DFT results

Formula & Case & Functional & Smallest interatomic distance between non-bonded adsorbate H and surface S atoms [Å] \\
\hline
SiMe4 adsorbed on a free monolayer of WS2 & coverage 0.72 per nm², intact & r2SCAN+rVV10 & 3.01 \\